Ge(110) surface with its remaining dangling bonds terminated by H, reaction PH2* + H* → PH* + H2(g) (elimination from an adsorbed fragment; the group's H leaves with the other site's H) at two bonded surface atoms (Ge-PH2 and Ge-H), 1.36 nm² surface cell by RPBE//r²SCAN+rVV10 (remark: not checked against measurements) -> E_act 1.79 eV, overall energy barrier including desorption (largest rise from any state to a later one) 1.79 eV
α-cristobalite SiO2(101) with a single-silanol density of 4.9 × 10^14 cm⁻², etch step (*NH)3SiF + HF(g) + HF(g) → (*NH)2SiF2 + *NH2 + HF(g) (HF breaking the Si-N back bond, with a second HF as the proton's relay; NH in place of three of the site's O neighbours), 1.63 nm² surface cell by ωB97M-V//r²SCAN+rVV10 (remark: r2SCAN+rVV10 missed its lab check on barriers; a higher saddle may lie on the way; the saddle covers only a later part of the step) -> intrinsic barrier from the adsorbed state 0.40 eV, apparent activation barrier relative to the separated reactants -0.54 eV